DFT results

1. Al2O3, N migration by the vacancy mechanism, θ-phase, on O's site, paired with a vacancy of O, charge +1: DFT (r2SCAN) (remark: this method missed its lab check) migration barrier along [0 1 0] 2.97 eV
2. SiC, O migration by the interstitial mechanism, 4H, charge -2: hybrid DFT (HSE06) (remark: this method missed its lab check) diffusion barrier in the (0 0 1) plane 3.10 eV
3. tetragonal calcium nickel phosphide (CaNi<sub>2</sub>P<sub>2</sub>) [I4/mmm], Ca vacancy migration, path: the easiest: r2SCAN on a learned potential's paths migration energy barrier 3.30 eV
4. monoclinic gallium sesquioxide [C2/m], vacancy-assisted diffusion of substitutional N on O sites, β-phase, q=+1: DFT (r2SCAN) migration barrier along [0 1 0] 2.34 eV, peak energy of the highest guest-atom jump 2.34 eV, two-dimensional migration barrier ΔE<sub>m</sub> in the (1 0 0) plane (upper limit) 2.91 eV, E<sub>m</sub> (3D, upper bound) 2.96 eV
5. zinc monoxide, vacancy-assisted diffusion of substitutional N on O sites, q=+1: DFT (r2SCAN) (remark: this method missed its lab check) diffusion barrier in the (0 0 1) plane 1.49 eV
6. cubic barium bismuth oxide (Ba<sub>3</sub>BiO) [Pm-3m], interstitial O (O<sub>i</sub>) diffusion, path: the easiest: r2SCAN+rVV10 on a learned potential's paths migration energy barrier 0.66 eV
7. BN, As migration by the interstitial mechanism, zinc-blende, charge -1: RPA+ on r2SCAN's orbitals (remark: this method missed its lab check) activation energy for 3D migration 6.87 eV
8. monoclinic lutetium molybdenum oxide (LuMoO<sub>4</sub>) [C2/c], Lu vacancy migration, ion charge: 3, path: the easiest: r2SCAN+U on a learned potential's paths migration energy barrier 3.21 eV
9. germanium, interstitial Ag (Ag<sub>i</sub>) diffusion, q=+1: RPA+ on HSE06's orbitals (remark: The program warned of gap_may_close) activation energy for 3D migration 0.29 eV
10. titanium(IV) oxide, interstitial N (N<sub>i</sub>) diffusion, anatase, q=+3: DFT (r2SCAN) (remark: this method missed its lab check) activation energy for 3D migration 1.64 eV
11. tetragonal germanium(IV) oxide [P4<sub>2</sub>/mnm], interstitial Sn (Sn<sub>i</sub>) diffusion, rutile, q=+2: DFT (r2SCAN) (remark: r2SCAN's barrier changed by -0.31 eV from the smaller supercell to the larger, so it may not be converged in the cell's size; In r2SCAN, at the highest saddle, a mostly filled level lies 0.25 eV above the host's conduction edge, so with that method's gap the defect may not hold this charge there) migration energy in the (0 0 1) plane 3.03 eV, E<sub>m</sub> (3D, upper bound) 3.14 eV
12. zinc telluride, interstitial Hf (Hf<sub>i</sub>) diffusion, q=+2: DFT (r2SCAN) migration barrier for 3D diffusion 0.93 eV
13. ZrO2, Zn migration by the interstitial mechanism, monoclinic, charge +2: hybrid DFT (HSE06) (remark: this method missed its lab check) diffusion barrier in the (1 0 0) plane 2.07 eV
14. indium gallium zinc oxide, interstitial W (W<sub>i</sub>) diffusion, ordered crystalline, q=+4: RPA+ on HSE06's orbitals (remark: In r2SCAN a form with the displaced host atom further from the guest, or the host further rearranged, lies up to 0.8 eV below the lowest compact form; this method missed its lab check) migration barrier along [0 1 0] 1.25 eV
15. In2O3, As migration by the interstitial mechanism, bixbyite, charge +3: CCSD(T) embedded in RPA+ (remark: this method missed its lab check) activation energy for 3D migration 1.64 eV
16. hafnium(IV) oxide, interstitial C (C<sub>i</sub>) diffusion, polar orthorhombic, q=+4: hybrid DFT (HSE06) (remark: this method missed its lab check) migration barrier along [0 0 1] 0.86 eV
17. aluminium arsenide, vacancy-assisted diffusion of substitutional Sb on As sites, q=+1: hybrid DFT (HSE06) (remark: The lowest form's or the saddle's largest moves, in the smaller cell and then in HSE06, add up to over 0.8 Å, so HSE06's value is less sure) migration barrier for 3D diffusion 2.83 eV, peak energy of the highest guest-atom jump 2.21 eV
18. gallium monoarsenide, interstitial Cl (Cl<sub>i</sub>) diffusion, q=+1: RPA+ on HSE06's orbitals (remark: not checked against measurements) activation energy for 3D migration 1.17 eV
19. cubic titanium(IV) carbide [Fm-3m], vacancy-assisted diffusion of substitutional Nb on Ti sites, rock-salt: DFT (r2SCAN) (remark: The search reached its limit of time before it had tried every likely hop, so a lower path is likelier than usual; The C atoms round a vacancy of Ti can bond to each other in many ways, of which a search meets only some) migration barrier for 3D diffusion 7.14 eV, peak energy of the highest guest-atom jump 6.58 eV
20. cubic strontium titanium trioxide, interstitial Sr (Sr<sub>i</sub>) diffusion, ion charge: 2, path: the easiest: r2SCAN on a learned potential's paths migration energy barrier 1.27 eV
21. orthorhombic disilicon dinitride oxide [Cmc2<sub>1</sub>], interstitial Ni (Ni<sub>i</sub>) diffusion, orthorhombic, q=0: DFT (r2SCAN) migration barrier along [0 0 1] 0.66 eV, two-dimensional migration barrier ΔE<sub>m</sub> in the (1 0 0) plane (upper limit) 2.04 eV
22. LiTaO3 [R3c], Fe migration by the interstitial mechanism, rhombohedral, charge +3, unpaired electrons: 5: DFT (r2SCAN) (remark: If the spin changes on the way, to 3 unpaired electrons, the barrier in r2SCAN could be as low as 2.51 eV) migration barrier for 3D diffusion 2.63 eV
23. magnesium monoxide, interstitial Co (Co<sub>i</sub>) diffusion, q=+1, unpaired electrons: 2: DFT (r2SCAN) migration barrier for 3D diffusion 0.28 eV
24. zinc monoselenide, interstitial Cr (Cr<sub>i</sub>) diffusion, q=+2, unpaired electrons: 4: DFT (r2SCAN) (remark: this method missed its lab check) activation energy for 3D migration 0.66 eV